Q: What does hybrid DFT (HSE06) give for a 2D slab of GeSb2Se4?
A: The calculated electronic band gap is 0.30 eV.

Q: What does DFT-PBEsol give for BaSrMo2O6 (P4/mmm) (+1% isotropic strain within the (110) plane)?
A: The calculated electronic band gap is 0.00 eV.

Q: What does vdW-DF-cx give for ZrTiSn2S8 (P2/m) (on the lattice of ZrTiSn2Se8)?
A: The DOS within ~0.4 eV of EF is 0.237 states/eV per atom.

Task: estimate the DFT (r2SCAN) result for NiTe2V2O10 (P-1).
Answer: magnetization M 0.13 μ_B/atom